First-principles data

Crystal	Symmetry	Case	Functional	Result	experimental value
In2Zr4C3	P-3m1	-	r²SCAN+rVV10	enthalpy of formation -0.8 eV per atom	-
W2NbB3	Cmcm	dilute Cu dopant	r2SCAN	E_sol(Cu) 1.38 eV; Cu dissolution enthalpy under solute-saturated conditions 1.38 eV; Cu-induced volume change per dopant atom -3.7 Å^3; ΔH_sol(saturation) − ΔH_sol(elemental reference) 0.00 eV	-
ZnCaSrLiPN4	P21	-	r2SCAN	G 48 GPa; elastic modulus 120 GPa	-
Fe2Mn6V7 (114) surface	I4/mmm	-	r2SCAN	WF 4.1 eV	-
Bi2(SO4)3	C2/c	-	r2SCAN	mass per unit volume 4.83 g/cm3; signed distance to the hull of all other phases (positive above) -38 meV per atom; atomisation energy per atom 4.26 eV per atom	Bi2(SO4)3 (phase not stated): density = 5.08 g/cm³
Ni3MgBaO8	R-3m	-	r²SCAN+U	enthalpy of formation -1.5 eV per atom	-
Y3Ni2CuSi5Se	Pmmn	-	r2SCAN	mass per unit volume 5.45 g/cm3; signed distance to the hull of all other phases (positive above) 58 meV per atom; atomisation energy per atom 5.22 eV per atom; electronic density of states at the Fermi level N(E_F) 0.23 per eV per atom	-
SnCl4	P21/c	-	evGW0	calculated E_g 6.7 eV	-
Al7InMn3SrTe16	P1	-	HSE06	calculated E_g 2.6 eV	-
AlW3Hf2 (10-17) surface	R-3m	-	r2SCAN	WF 3.9 eV	-
ordered Hf0.5Zr0.5N	P4/mmm	-	r2SCAN	enthalpy of formation -1.9 eV per atom	-
monoclinic TaLaO4	-	-	HSE06	calculated E_g 5.1 eV	-
CuLa4Sb4	I-42m	-	r2SCAN	mass per unit volume 6.40 g/cm3; signed distance to the hull of all other phases (positive above) 41 meV per atom; atomisation energy per atom 4.63 eV per atom; electronic density of states at the Fermi level N(E_F) 0.27 per eV per atom	-
Al4Cu9Ba	I4/mcm	-	a learned potential, on a structure that the potential relaxed and DFT didn't	equilibrium volume V_0 from ML force field relaxation only (no DFT relaxation) 15.03 A^3/atom; ΔE_f with both energy and relaxation from an ML potential instead of DFT -0.175 eV per atom; ΔE_MLIP vs. competing phases (MLIP-relaxed, not DFT-relaxed) 36 meV per atom	-
In3Te4Se	R-3m	-	r²SCAN+rVV10	G 5 GPa; elastic modulus 15 GPa	-
Zn4OsRu3Ni24	Cmmm	-	r2SCAN	G 104 GPa; elastic modulus 271 GPa	-
AlLaN2	P3121	-	r2SCAN	average volume per atom 15 A^3/atom	-
TcCoN2	P-6m2	-	r2SCAN	compression modulus 251 GPa	-
Ba3Li2B12Se3	P-4m2	-	r2SCAN	average volume per atom 15 A^3/atom	-
ScAuO2	R-3m	chromium dopant on a scandium site (Cr_Sc)	the study of a defect (r²SCAN, against HSE06's band edges)	ΔE_f of the defect at midgap under optimal growth conditions for its formation 0.56 eV	-
Mo3LiO2N2	P21/m	-	r2SCAN	total magnetic moment per atom 0.0 μB per atom	-
Ta7Fe8CuLa8Ca8O48	P1	-	r²SCAN+U	mass per unit volume 6.64 g/cm3; signed distance to the hull of all other phases (positive above) 33 meV per atom	-
IrP3O9	P-6c2	-	r²SCAN+rVV10	mass per unit volume 4.10 g/cm3; signed distance to the hull of all other phases (positive above) 32 meV per atom; atomisation energy per atom 5.31 eV per atom	-
ordered In1.5Ga0.5O3	R-3	interstitial gold (Au_i)	the study of a defect (r²SCAN, against HSE06's band edges)	ΔE_f of the defect at midgap under optimal growth conditions for its formation 3.39 eV; gold interstitial defect formation energy relative to the pure element, with the Fermi level at midgap 3.39 eV	-